DFT results

We ran r2SCAN+rVV10 on RbHgI3·H2O [Cc] and found that its hull distance is 0.0 meV atom⁻¹, its cohesive energy of the solid is 2.65 eV/atom, its ρ is 4.87 g/cm³ and its heat of formation with spin-orbit effects included is -0.961 eV/atom.
We ran DFT (r2SCAN) on CaBiVO5 [P-1] and found that its stiffness coefficient c11 is 112 GPa, its stiffness coefficient c12 is 21.0 GPa, its stiffness coefficient c13 is 37.4 GPa, its stiffness coefficient c22 is 99.6 GPa, its stiffness coefficient c23 is 29.6 GPa and its stiffness coefficient c33 is 105 GPa.